First-principles data

| Formula | System | Theory | Remark | Result |
|---|---|---|---|---|
| a Si dangling bond (backed by three N) with added SH near the interface of Si3N4 on the polar faces of GaN | 1.0 Å into the amorphous Si3N4 from interface 2, the N face, (000-1), of GaN against Si3N4 | HISS | one site in one model; the site was built around H, so may be tight; a lower structure may be missing; the passivant doesn't stay bonded at the defect; the defect moves or rebonds away from this site; not checked against measurements | SH dissociation energy to the free SH radical, Fermi level at the valence-band edge of GaN 7.25 eV |
| O vacancy with extra SH, near the a-Al₂O₃/a-InGaZnO₄ interface | distance from interface 1 into the amorphous Al₂O₃: 0.6 Å | HISS | one site in one model; a lower structure may be missing; the passivant doesn't stay bonded at the defect; its depth differs with its charge; not checked against measurements | binding energy with respect to a gas-phase SH radical, positive when bound, with charge q = +2 before and after -0.84 eV |